NH3(ads) on β-Mo2N(001) (Mo/N-term.) | rev-vdW-DF2 (remark: the program warned about an electronic state) | shortest N-Mo distance (adsorbate N, surface Mo): 2.27 Å | maximum N–H bond distance in the adsorbate: 1.03 Å
N2H4 on Mo(110) with 5.3 preadsorbed Br atoms per nm², 1.12 nm² of surface per periodic cell | rev-vdW-DF2 (remark: the layer rearranges into a higher form than its reference, and a lower one may exist) | shortest N-Mo distance (adsorbate N, surface Mo): 2.27 Å | N-H bond length of the adsorbed species: 1.03 Å | length of the N–N bond in the adsorbed state: 1.48 Å